Calculated properties

With r²SCAN, we obtain for Tc2BaF11 (I4/mcm) a net spin moment of 0.00 μB/atom.

With r2SCAN with HSE06 band edges, we obtain for the Co(Li) defect in TaLi5O5 (C2/m) (4i position, fractional coordinates 0.29, 0, 0.15) a (+3/+4) thermodynamic transition level above the valence band edge of 0.46 eV.